Calculated properties

r2SCAN+rVV10 run on tetragonal (P42/nmc) Hf0.5Zr0.5O2 with N on 1.56% of the anion sites and F on 1.56% of the anion sites, stress-free, one quasi-random Hf16Zr16O62NF cell finished: mean Born effective charge of Hf = 5.28 e, mean Born effective charge of Zr = 5.39 e, mean Born effective charge of O = -2.67 e, mean Born effective charge of F = -1.65 e, mean Born effective charge of N = -3.27 e
r2SCAN+rVV10 run on O-deficient t-Hf0.25Zr0.75O2 (P42/nmc) with 1.56% of O sites vacant and uncompensated, stress-free, one quasi-random Zr24Hf8O63 cell finished: mean Born effective charge of Hf = 5.42 e, mean Born effective charge of Zr = 5.34 e, mean Born effective charge of O = -2.72 e
r2SCAN+rVV10 run on polar orthorhombic (Pca21) HfO2 with N on 1.56% of the anion sites and F on 1.56% of the anion sites, stress-free, Hf32O62NF cell finished: mean Born effective charge of Hf = 5.18 e, mean Born effective charge of O = -2.60 e, mean Born effective charge of N = -3.13 e, mean Born effective charge of F = -1.61 e
r2SCAN+rVV10 run on polar Pca2₁ HfO2 with anion-site N at 3.12% and charge-compensating O vacancies at 1.56% of the O sites, (001) film at +2% biaxial strain, Hf32O61N2 cell finished: mean Born effective charge of Hf = 5.15 e, mean Born effective charge of O = -2.60 e, mean Born effective charge of N = -3.03 e
r2SCAN+rVV10 run on tetragonal HfO2 (P42/nmc), clamped to the polar phase's (001) plane at +1% biaxial strain, in its own lowest orientation finished: mean Born effective charge of Hf = 5.24 e, mean Born effective charge of O = -2.62 e
r2SCAN+rVV10 run on Hf0.5Zr0.5O2 in the tetragonal P42/nmc phase with 6.25% anion-site N substitution and compensating vacancies on 3.12% of the O sites, stress-free, one quasi-random Hf16Zr16O58N4 cell (remark: the tetragonal cell is distorted, and is tetragonal only on average; the cell is held, and may deform if free) finished: mean Born effective charge of Hf = 5.26 e, mean Born effective charge of Zr = 5.36 e, mean Born effective charge of O = -2.70 e, mean Born effective charge of N = -3.37 e
r2SCAN+rVV10 run on monoclinic P21/c Hf0.5Zr0.5O2, clamped to the polar phase's (001) plane at -2% biaxial strain, in its own lowest orientation, one quasi-random Hf16Zr16O64 cell finished: mean Born effective charge of Hf = 5.19 e, mean Born effective charge of Zr = 5.27 e, mean Born effective charge of O = -2.62 e
r2SCAN+rVV10 run on monoclinic Hf0.5Zr0.5O2 (P21/c) missing 3.12% of its O atoms, with the resulting vacancies uncompensated, clamped to the polar phase's (111) plane at 0% biaxial strain, in its own lowest orientation, one quasi-random Hf16Zr16O62 cell (remark: the monoclinic phase is strongly distorted) finished: mean Born effective charge of Hf = 5.32 e, mean Born effective charge of Zr = 5.05 e, mean Born effective charge of O = -2.67 e
r2SCAN+rVV10 run on polar Pca2₁ HfO2 with anion-site N at 6.25% and charge-compensating O vacancies at 3.12% of the O sites, stress-free, Hf32O58N4 cell finished: mean Born effective charge of Hf = 5.16 e, mean Born effective charge of O = -2.63 e, mean Born effective charge of N = -3.16 e
r2SCAN+rVV10 run on monoclinic (P21/c) Hf0.5Zr0.5O2 with N on 3.12% of the anion sites and compensating vacancies on 1.56% of the O sites, clamped to the polar phase's (001) plane at +2% biaxial strain, in its own lowest orientation, one quasi-random Hf16Zr16O61N2 cell finished: mean Born effective charge of Hf = 5.13 e, mean Born effective charge of Zr = 5.23 e, mean Born effective charge of O = -2.62 e, mean Born effective charge of N = -3.14 e
r2SCAN+rVV10 run on HfO2 in the polar orthorhombic phase (space group Pca2_1, No. 29) with uncompensated V_O on 4.69% of O sites, stress-free, Hf32O61 cell finished: mean Born effective charge of Hf = 5.09 e, mean Born effective charge of O = -2.67 e
r2SCAN+rVV10 run on monoclinic HfO2 (P21/c) missing 3.12% of its O atoms, with the resulting vacancies uncompensated, clamped to the polar phase's (111) plane at -2% biaxial strain, in its own lowest orientation, Hf32O62 cell (remark: the monoclinic phase is strongly distorted) finished: mean Born effective charge of Hf = 5.08 e, mean Born effective charge of O = -2.62 e
r2SCAN+rVV10 run on HfO2 in the polar orthorhombic phase (space group Pca2_1, No. 29) with uncompensated V_O on 1.56% of O sites, (111) film at 0% biaxial strain, Hf32O63 cell finished: mean Born effective charge of Hf = 5.17 e, mean Born effective charge of O = -2.63 e
r2SCAN+rVV10 run on Hf0.5Zr0.5O2 in the polar orthorhombic phase (space group Pca2_1, No. 29) with uncompensated V_O on 1.56% of O sites, (001) film at +2% biaxial strain, one quasi-random Hf16Zr16O63 cell finished: mean Born effective charge of Hf = 5.28 e, mean Born effective charge of Zr = 5.20 e, mean Born effective charge of O = -2.66 e